Simulation summary

Task: estimate the DFT-PBEsol result for monoclinic Cd2Sn2As2BiSb (C2).
Answer: formation energy from the elements 0.0 eV/atom

Q: What does DFT-r2SCAN give for rhombohedral BaBiAsB2O7 (R3)?
A: The formation energy from the elements is -2.2 eV/atom.

Q: What does DFT-HSE06 give for CdMg2Se3 (Immm)?
A: The formation energy from the elements is -1.1 eV/atom.

Task: estimate the DFT (LDA) result for K2HfRuO6 (Fm-3m) (remark: doubtful: it includes the strain energy of another functional's geometry).
Answer: formation energy from the elements -2.3 eV/atom

Task: estimate the PET-OMAD-S (machine-learned potential) result for Sc5InN6 (P-3m1).
Answer: formation energy from the elements -1.7 eV/atom

Task: estimate the DFT-HSE06 result for hexagonal SrMg3Pd2 (P6/mmm) (remark: doubtful: it includes the strain energy of another functional's geometry).
Answer: formation energy from the elements -0.6 eV/atom

Task: estimate the PET-OMat-S (machine-learned potential) result for rhombohedral Nb3WNi2Al6 (R3m).
Answer: formation energy from the elements -0.4 eV/atom

Q: What does MS2 give for L12 Cu3Al (Pm-3m)?
A: The formation energy from the elements is -0.2 eV/atom.
In experiments on Cu3Al (phase not stated), the formation enthalpy is -16.8 kcal/mol, or -0.182 eV/atom (298 K).

Q: What does rev-vdW-DF2 give for orthorhombic CsIn3Br4 (Cmmm)?
A: The formation energy from the elements is -1.2 eV/atom.

Task: estimate the DFT-r2SCAN result for rhombohedral CsYS2 (R-3m).
Answer: formation energy from the elements -2.2 eV/atom

Task: estimate the DFT-HSE06 result for Ba2LiAuO4 (P4/mmm).
Answer: formation energy from the elements -1.8 eV/atom

Task: estimate the DFT-r2SCAN result for Ru3Ni2Al5 (P2/m).
Answer: formation energy from the elements -0.8 eV/atom

Q: What does PET-OMAD-S (machine-learned potential) give for MgPb4TeS3Se (Cm)?
A: The formation energy from the elements is -0.6 eV/atom.

Task: estimate the DFT-r2SCAN result for tetragonal IrCo2Si3 (P4/mmm) (remark: doubtful: it includes the strain energy of another functional's geometry).
Answer: formation energy from the elements -0.3 eV/atom

Task: estimate the DFT-PBEsol result for Cs2TaBiO6 (Fm-3m).
Answer: formation energy from the elements -1.8 eV/atom

Task: estimate the DFT-HSE06 result for SrMoF6 (P312).
Answer: formation energy from the elements -3.2 eV/atom

Task: estimate the DFT-HSE06 result for LaZnGa2 (R-3m).
Answer: formation energy from the elements -0.6 eV/atom

Task: estimate the DFT-r2SCAN result for tetragonal YCoIn5 (P4/mmm).
Answer: formation energy from the elements -0.3 eV/atom

Task: estimate the rVV10 result for orthorhombic LiSbS2 (Pnma).
Answer: formation energy from the elements -0.8 eV/atom

Q: What does DFT-PBEsol give for orthorhombic CuAl3Ga2O8 (Imm2)?
A: The formation energy from the elements is -2.3 eV/atom.

Task: estimate the r²SCAN+SOC result for tetragonal AgCu7 (P4/mmm).
Answer: formation energy from the elements 0.1 eV/atom

Q: What does rev-vdW-DF2 give for tetragonal Y3Zn2Al (P4/mmm) (remark: doubtful: it includes the strain energy of another functional's geometry)?
A: The formation energy from the elements is -0.4 eV/atom.

Q: What does PET-OMat-S (machine-learned potential) give for tetragonal MgAg2SiS4 (I-4)?
A: The formation energy from the elements is -0.7 eV/atom.

Q: What does PET-OMat-S (machine-learned potential) give for NbPdZn2 (P4/mmm)?
A: The formation energy from the elements is -0.3 eV/atom.

Task: estimate the rev-vdW-DF2 result for monoclinic VTiSiGe3 (C2) (remark: doubtful: it includes the strain energy of another functional's geometry).
Answer: formation energy from the elements -0.3 eV/atom

Task: estimate the r²SCAN+rVV10 result for monoclinic Sr2MnHgO2Se2 (Cm).
Answer: formation energy from the elements -1.9 eV/atom

Q: What does DFT-PBEsol give for CuPSe (Pnma)?
A: The formation energy from the elements is -0.1 eV/atom.

Q: What does PET-OMAD-S (machine-learned potential) give for AuPdSn (F-43m)?
A: The formation energy from the elements is -0.1 eV/atom.

Task: estimate the PET-MAD-S 1.6 (machine-learned potential) result for TiWV2Ge2 (P4mm).
Answer: formation energy from the elements -0.4 eV/atom

Task: estimate the HSE06+D3(BJ) result for monoclinic AgAuS (P21/m).
Answer: formation energy from the elements 0.0 eV/atom

Task: estimate the PET-OMat-S (machine-learned potential) result for rhombohedral BaNi2Cd (R-3m).
Answer: formation energy from the elements 0.0 eV/atom

Task: estimate the r²SCAN+SOC result for tetragonal LaScGa2 (P4/mmm).
Answer: formation energy from the elements -0.7 eV/atom